Computed values

DFT-r2SCAN run on Co6TiSi5 (space group Cmmm), at 6 GPa (remark: doubtful) finished: mean atomic volume = 11 A^3/atom
DFT-HSE06 run on terbium gallium garnet (Ga5Tb3O12) finished: mean atomic volume = 12 A^3/atom
MACE-MPA-0+D3(BJ) (machine-learned potential) run on ZnHg3Cd2S6 (space group Cm) finished: mean atomic volume = 25 A^3/atom
PET-OMat-S (machine-learned potential) run on RuRbS2 (space group C2/c), at 4.5 GPa finished: mean atomic volume = 24 A^3/atom
PET-OMat-S (machine-learned potential) run on Co4Ir2MoTa (space group Cmmm), uniaxial strain ∥ [001]: -1.5% finished: mean atomic volume = 13 A^3/atom
DFT-HSE06 run on Mo2Ta3Nb4 (space group P-3m1), at 6 GPa finished: mean atomic volume = 17 A^3/atom
EAM (force field) run on Cu3Ag5 (space group I4mm) finished: mean atomic volume = 15 A^3/atom
DFT-PBEsol run on Zr2N2O (space group C2/m), +2% biaxial strain in the (100) plane finished: mean atomic volume = 12 A^3/atom